DFT results

rock-salt BaO (Fm-3m) by PBEsol, with HSE06's band energies => μ_amb 17.7 cm²/(V s)
zinc-blende CdTe (F-43m), carriers: both by PBEsol, with HSE06's band energies => μ_amb 183.5 cm²/(V s)